r2SCAN+D3(BJ)-ATM gives ZnHfS<sub>3</sub> (R-3c) an average ε<sub>∞</sub> of 8.185 and a static refractive index n(0) averaged over directions of 2.861.